First-principles data

Q: What does HSE06 + spin-orbit coupling give for hole carriers in orthorhombic MgZnPtO₄ (space group Imma)?
A: The Seebeck coefficient (1e+18 cm⁻³ doping, 900 K) is 722 μV K⁻¹, the Seebeck coefficient (1e+19 cm⁻³ doping, 900 K) is 524 μV K⁻¹, the Seebeck coefficient (1e+20 cm⁻³ doping, 900 K) is 328 μV K⁻¹ and the Seebeck coefficient (1e+21 cm⁻³ doping, 900 K) is 146 μV K⁻¹.

Task: estimate the HSE06 + spin-orbit coupling result for conduction-band electrons in β-Sr₂GeN₂.
Answer: Seebeck coefficient (1e+18 cm⁻³ doping, 900 K) -15 μV K⁻¹, Seebeck coefficient (1e+19 cm⁻³ doping, 900 K) -22 μV K⁻¹, Seebeck coefficient (1e+20 cm⁻³ doping, 900 K) -75 μV K⁻¹ and Seebeck coefficient (1e+21 cm⁻³ doping, 900 K) -63 μV K⁻¹

Task: estimate the r²SCAN + spin-orbit coupling result for hole carriers in rhombohedral Sc₆TeO₁₂ (space group R-3).
Answer: Seebeck coefficient (1e+18 cm⁻³ doping, 900 K) 874 μV K⁻¹, Seebeck coefficient (1e+19 cm⁻³ doping, 900 K) 676 μV K⁻¹, Seebeck coefficient (1e+20 cm⁻³ doping, 900 K) 477 μV K⁻¹ and Seebeck coefficient (1e+21 cm⁻³ doping, 900 K) 279 μV K⁻¹

Task: estimate the r²SCAN + spin-orbit coupling result for hole carriers in tetragonal Sr₂PdTiO₆ (space group I4/m) (remark: The undoped crystal's own electrons and holes change the coefficient by 10 μV/K or more up to 10¹⁸ per cm³ at 600 K and up to 10¹⁹ at 900 K, and the second set's often at heavier doping and lower temperature too. Those values, of which some even have their sign reversed, hang on the gap, and on giving electrons and holes the same relaxation time. r2SCAN usually makes a gap too narrow. HSE06 gives these bands a gap of 2.27 eV).
Answer: Seebeck coefficient (1e+18 cm⁻³ doping, 900 K) -366 μV K⁻¹, Seebeck coefficient (1e+19 cm⁻³ doping, 900 K) 516 μV K⁻¹, Seebeck coefficient (1e+20 cm⁻³ doping, 900 K) 479 μV K⁻¹ and Seebeck coefficient (1e+21 cm⁻³ doping, 900 K) 284 μV K⁻¹

Q: What does r²SCAN + spin-orbit coupling give for hole carriers in hexagonal Rb₂S₂ (rubidium disulfide) (space group P-62m)?
A: The Seebeck coefficient (1e+18 cm⁻³ doping, 900 K) is 854 μV K⁻¹, the Seebeck coefficient (1e+19 cm⁻³ doping, 900 K) is 656 μV K⁻¹, the Seebeck coefficient (1e+20 cm⁻³ doping, 900 K) is 457 μV K⁻¹ and the Seebeck coefficient (1e+21 cm⁻³ doping, 900 K) is 259 μV K⁻¹.

Task: estimate the r²SCAN + spin-orbit coupling result for conduction-band electrons in monoclinic La(SeO₃)F (space group P2₁/m).
Answer: Seebeck coefficient (1e+18 cm⁻³ doping, 900 K) -792 μV K⁻¹, Seebeck coefficient (1e+19 cm⁻³ doping, 900 K) -594 μV K⁻¹, Seebeck coefficient (1e+20 cm⁻³ doping, 900 K) -395 μV K⁻¹ and Seebeck coefficient (1e+21 cm⁻³ doping, 900 K) -198 μV K⁻¹

Task: estimate the HSE06 + spin-orbit coupling result for conduction-band electrons in trigonal KNaSO₄ (space group P3m1).
Answer: Seebeck coefficient (1e+18 cm⁻³ doping, 900 K) -560 μV K⁻¹, Seebeck coefficient (1e+19 cm⁻³ doping, 900 K) -363 μV K⁻¹ and Seebeck coefficient (1e+20 cm⁻³ doping, 900 K) -177 μV K⁻¹

Q: What does HSE06 + spin-orbit coupling give for hole carriers in double perovskite LiLa₂SbO₆?
A: The Seebeck coefficient (1e+18 cm⁻³ doping, 900 K) is 849 μV K⁻¹, the Seebeck coefficient (1e+19 cm⁻³ doping, 900 K) is 651 μV K⁻¹, the Seebeck coefficient (1e+20 cm⁻³ doping, 900 K) is 452 μV K⁻¹ and the Seebeck coefficient (1e+21 cm⁻³ doping, 900 K) is 255 μV K⁻¹.

Q: What does r²SCAN + spin-orbit coupling give for conduction-band electrons in triclinic RbSbS₂ (space group P-1)?
A: The Seebeck coefficient (1e+18 cm⁻³ doping, 900 K) is -729 μV K⁻¹, the Seebeck coefficient (1e+19 cm⁻³ doping, 900 K) is -531 μV K⁻¹, the Seebeck coefficient (1e+20 cm⁻³ doping, 900 K) is -333 μV K⁻¹ and the Seebeck coefficient (1e+21 cm⁻³ doping, 900 K) is -138 μV K⁻¹.

Task: estimate the HSE06 + spin-orbit coupling result for hole carriers in montroydite (mercuric oxide) (space group Pnma).
Answer: Seebeck coefficient (1e+18 cm⁻³ doping, 900 K) 806 μV K⁻¹, Seebeck coefficient (1e+19 cm⁻³ doping, 900 K) 608 μV K⁻¹, Seebeck coefficient (1e+20 cm⁻³ doping, 900 K) 410 μV K⁻¹ and Seebeck coefficient (1e+21 cm⁻³ doping, 900 K) 219 μV K⁻¹

Q: What does r²SCAN + spin-orbit coupling give for holes in Ge2TeSe (space group R-3m) (remark: The undoped crystal's own electrons and holes change the coefficient by 10 μV/K or more up to 10¹⁸ per cm³ at 600 K and up to 10¹⁹ at 900 K, and the second set's often at heavier doping and lower temperature too. Those values hang on the gap, and on giving electrons and holes the same relaxation time. r2SCAN usually makes a gap too narrow. HSE06 gives these bands a gap of 0.44 eV)?
A: The Seebeck coefficient (1e+18 cm⁻³ doping, 900 K) is 58 μV K⁻¹, the Seebeck coefficient (1e+19 cm⁻³ doping, 900 K) is 141 μV K⁻¹ and the Seebeck coefficient (1e+20 cm⁻³ doping, 900 K) is 198 μV K⁻¹.

Q: What does r²SCAN + spin-orbit coupling give for conduction-band electrons in triclinic Li₄P₄O₈N₄H₄·4H₂O (space group P-1)?
A: The Seebeck coefficient (1e+18 cm⁻³ doping, 900 K) is -568 μV K⁻¹, the Seebeck coefficient (1e+19 cm⁻³ doping, 900 K) is -371 μV K⁻¹ and the Seebeck coefficient (1e+20 cm⁻³ doping, 900 K) is -184 μV K⁻¹.